Simulation summary

formula & case & theory & remark & mean absolute ¹¹⁵In quadrupolar coupling constant C_Q over all sites [MHz] & average absolute nuclear quadrupole coupling constant (C_Q) of ¹¹⁵In for the 7 sites with 5-fold oxygen coordination [MHz] & average absolute nuclear quadrupole coupling constant (C_Q) of ¹¹⁵In for the 16 sites with 6-fold oxygen coordination [MHz] \\
\hline
amorphous InGaZnO_x (In/Ga/Zn molar ratio 2/1/3) & 24 In atoms, defect-free quenched configuration #6 & LAK on r2SCAN geometries & such values missed their lab check, which had only other elements; a learned potential made the glass & 203 & 221 & 186 \\